DFT results

Ti2La2O5Se2 (I4/mmm, no. 139), cell parameters taken from La2Hf2O5Se2
functional: hybrid DFT (HSE06)
computed band gap: 1.39 eV

SiClF3 (Cmc21, no. 36), at 4 GPa
functional: r²SCAN-L
computed band gap: 6.86 eV

δ′-Ti2N, +2.4% axial strain in the [001] direction
functional: hybrid DFT (HSE06)
computed band gap: 0.00 eV

Al2In2NAs3 (Pmm2, no. 25), +1% axial strain in the [001] direction
functional: DFT (r2SCAN)
computed band gap: 0.00 eV

HgS (R3m, no. 160)
functional: SOGGA
computed band gap: 0.00 eV
expt.: HgS (α (cinnabar, hexagonal), P3121): band gap = 2.0 eV

Mo5Hf (Cmmm, no. 65)
functional: AM05
computed band gap: 0.00 eV

Au2PdNi3Ta2 (I212121, no. 24)
functional: hybrid DFT (HSE06)
computed band gap: 0.00 eV

NiCoCaGe2 (I-4m2, no. 119)
functional: hybrid DFT (HSE06)
computed band gap: 0.00 eV

Be4CsAs3 (P4/mmm, no. 123)
functional: sX-LDA
computed band gap: 0.85 eV

Ge5Si4C3 (Pm, no. 6), sheared by +3.6% between the [001] and [010] axes
functional: MS2
computed band gap: 0.00 eV

C2H4N4 (P21/c, no. 14), at 0.5 GPa
functional: optB88-vdW
computed band gap: 5.04 eV

Al4Ru5W (P4/mmm, no. 123), at 5 GPa
functional: M06-SX
computed band gap: 0.00 eV

HfSi3C4 (Amm2, no. 38), Amm2 ordering
functional: hybrid DFT (HSE06)
computed band gap: 1.85 eV

TiAgCu3Te4 (I222, no. 23), (001) biaxial strain, ε = -2.4%
functional: ωB97X
computed band gap: 5.27 eV

SnAlV4 (I422, no. 97)
functional: DFT (LDA)
computed band gap: 0.00 eV

WC-type NbN, sheared by +3% between the [0001] and [11-20] axes
functional: hybrid DFT (HSE06)
computed band gap: 0.00 eV
expt.: unstrained NbN (phase not stated): band gap = 0 eV (a metal, no gap)